First-principles data

Task: estimate the mBEEF result for CsLiS (R3̄m).
Answer: energy of formation -1.2 eV per atom

Task: estimate the LDA result for SnGe₂C₂ (Imm2).
Answer: calculated band gap 0.0 eV

Q: What does PBEsol give for pyrite-type PtN₂ (biaxial ε∥ = +2.4%, (001) plane) (remark: doubtful)?
A: The mean electronic relative permittivity is 21.84 and the long-wavelength refractive index (mean over directions) is 4.674.

Q: What does PBEsol give for Mg2In2O5 (R3m)?
A: The lowest optical phonon at the zone centre (negative if imaginary) is 62.87 cm⁻¹, the mean electronic relative permittivity is 4.102, the long-wavelength refractive index (mean over directions) is 2.025 and the birefringence (extraordinary less ordinary index) is -0.059.

Q: What does PBEsol give for Ti₃Ir₂ZnGa₂Al (Amm2)?
A: The elastic Debye temperature is 400.4 K.

Task: estimate the PET-OMat-S (machine-learned potential) result for In₄GaN₅ (I4̄).
Answer: energy of formation -0.1 eV per atom

Q: What does r²SCAN give for HfGeO₄ (Pmn2₁) (remark: doubtful: two programs disagree under PBEsol)?
A: The mean lattice thermal conductivity at 300 K is 12.25 W/(m K) and the mean lattice thermal conductivity at 300 K with a single isotope of each element is 12.37 W/(m K).

Q: What does GFN1-xTB (tight binding) give for Al₅P₂As₂Sb (R3m) (under an applied pressure of 3 GPa)?
A: The volume is 21 Å³ per atom.